Computed values

Hf$_{0.5}$Zr$_{0.5}$O$_{2}$ with the monoclinic P21/c structure and 6.25% cationic substitution by Sn, in-plane lattice fixed to the polar phase's (001) plane at +2% biaxial strain, most stable orientation of this phase, one Hf$_{15}$Zr$_{15}$Sn$_{2}$O$_{64}$ special quasirandom structure
functional: r²SCAN+rVV10
ECN(Sn): 6.3
mean bond length around Sn: 2.100 Å
ECN(Hf): 6.7
mean bond length around Hf: 2.125 Å
ECN(Zr): 6.7
mean bond length around Zr: 2.137 Å

a (001) superlattice of rutile TiO2 and SnO2, 7 and 1 cation planes in turn, stress-free, space group Pmna
functional: r²SCAN+rVV10
remark: not checked against measurements
effective co-ordination number of tin: 6
maximum Sn displacement from the ideal position: 0.00 Å
maximum O displacement from the ideal position: 0.10 Å

antipolar orthorhombic (Pbca) ZrO2 with Sn on 3.12% of the cation sites, stress-free, one quasi-random Zr31SnO64 cell
functional: r²SCAN+rVV10
ECN(Sn): 6.9
mean bond length around Sn: 2.132 Å
ECN(Zr): 6.8
mean bond length around Zr: 2.150 Å
ECN(O): 3.5
mean bond length around O: 2.147 Å

rutile TiO$_{2}$ with 1 Ti replaced by Sn in a supercell of 8 formula units, (101) film coherently strained to SnO$_{2}$, space group P1
functional: r²SCAN+rVV10
remark: not checked against measurements; for one orientation of the dopants
effective co-ordination number of tin: 6
maximum Sn displacement from the ideal position: 0.01 Å
maximum O displacement from the ideal position: 0.11 Å

RP Ba$_{2}$SnO$_{4}$, relaxed to zero stress, I4/mmm symmetry
functional: r²SCAN+rVV10
remark: not checked against measurements
effective co-ordination number of tin: 6
maximum Sn displacement from the ideal position: 0.00 Å
maximum O displacement from the ideal position: 0.01 Å

perovskite BaSnO3, stress-free, space group Pm-3m
functional: r²SCAN+rVV10
remark: not checked against measurements
effective co-ordination number of tin: 6
maximum Sn displacement from the ideal position: 0.00 Å
maximum O displacement from the ideal position: 0.00 Å

HfO$_{2}$ in the antipolar Pbca phase with Sn substituting on 3.12% of cation sites and uncompensated V_O on 1.56% of O sites, fully relaxed Hf$_{31}$SnO$_{63}$ supercell, one special quasi-random structure
functional: r²SCAN+rVV10
ECN(Sn): 5.8
mean bond length around Sn: 2.307 Å
ECN(Hf): 6.8
mean bond length around Hf: 2.131 Å
ECN(O): 3.4
mean bond length around O: 2.132 Å

Hf$_{0.5}$Zr$_{0.5}$O$_{2}$ with the monoclinic P21/c structure and 12.5% cationic substitution by Sn, fully relaxed Hf$_{14}$Zr$_{14}$Sn$_{4}$O$_{64}$ supercell, one special quasi-random structure
functional: r²SCAN+rVV10
ECN(Sn): 6.5
mean bond length around Sn: 2.113 Å
ECN(Hf): 6.7
mean bond length around Hf: 2.127 Å
ECN(Zr): 6.7
mean bond length around Zr: 2.138 Å

non-polar orthorhombic (Pbcn) HfO2 with Sn on 18.8% of the cation sites, stress-free, one quasi-random Hf26Sn6O64 cell
functional: r²SCAN+rVV10
ECN(Sn): 5.9
mean bond length around Sn: 2.067 Å
ECN(Hf): 5.8
mean bond length around Hf: 2.080 Å
ECN(O): 2.9
mean bond length around O: 2.078 Å

RP Sr$_{3}$Sn$_{2}$O$_{7}$, stress-free, space group Cmc21
functional: r²SCAN+rVV10
remark: not checked against measurements
effective co-ordination number of tin: 6
maximum Sn displacement from the ideal position: 0.05 Å
maximum O displacement from the ideal position: 0.36 Å

HfO$_{2}$ with the monoclinic P21/c structure and 6.25% cationic substitution by Sn, fully relaxed Hf$_{30}$Sn$_{2}$O$_{64}$ supercell, one special quasi-random structure
functional: r²SCAN+rVV10
ECN(Sn): 6.5
mean bond length around Sn: 2.111 Å
ECN(Hf): 6.7
mean bond length around Hf: 2.126 Å
ECN(O): 3.4
mean bond length around O: 2.126 Å

RP Ba$_{4}$Sn$_{3}$O$_{10}$, relaxed to zero stress, I4/mmm symmetry
functional: r²SCAN+rVV10
remark: not checked against measurements
effective co-ordination number of tin: 6
maximum Sn displacement from the ideal position: 0.02 Å
maximum O displacement from the ideal position: 0.02 Å

HfO$_{2}$ with the monoclinic P21/c structure and 12.5% cationic substitution by Sn, fully relaxed Hf$_{28}$Sn$_{4}$O$_{64}$ supercell, one special quasi-random structure
functional: r²SCAN+rVV10
ECN(Sn): 6.5
mean bond length around Sn: 2.111 Å
ECN(Hf): 6.7
mean bond length around Hf: 2.125 Å
ECN(O): 3.4
mean bond length around O: 2.125 Å

a (001) superlattice of rutile TiO2 and SnO2, 5 and 1 cation planes in turn, stress-free, space group Cmcm
functional: r²SCAN+rVV10
remark: not checked against measurements; the rutile cell can't hold a distortion that may lower it
effective co-ordination number of tin: 6
maximum Sn displacement from the ideal position: 0.00 Å
maximum O displacement from the ideal position: 0.09 Å

tetragonal (P42/nmc) HfO$_{2}$ doped with Sn on 3.12% of the cation sites, plus uncompensated vacancies on 3.12% of the O sites, fully relaxed Hf$_{31}$SnO$_{62}$ supercell, one special quasi-random structure
functional: r²SCAN+rVV10
ECN(Sn): 3.7
mean bond length around Sn: 2.345 Å
ECN(Hf): 6.4
mean bond length around Hf: 2.126 Å
ECN(O): 3.3
mean bond length around O: 2.130 Å

Sn-alloyed polar Pca2₁ HfO$_{2}$ with Sn on 6.25% of cation sites, (111) film, equibiaxial strain 0%, one SQS realization, cell contents Hf$_{30}$Sn$_{2}$O$_{64}$
functional: r²SCAN+rVV10
ECN(Sn): 6.6
mean bond length around Sn: 2.117 Å
ECN(Hf): 6.8
mean bond length around Hf: 2.131 Å
ECN(O): 3.4
mean bond length around O: 2.129 Å

perovskite CaTiO3 with 2 Sn for Ti in 8 formula units, one quasi-random cell, stress-free, space group P21
functional: r²SCAN+rVV10
remark: not checked against measurements
effective co-ordination number of tin: 6
maximum Sn displacement from the ideal position: 0.01 Å
mean bond distance around Ti: 1.958 Å
length of the shortest bond to any titanium atom: 1.890 Å
effective co-ordination number of titanium: 5.9
maximum Ti displacement from the ideal position: 0.07 Å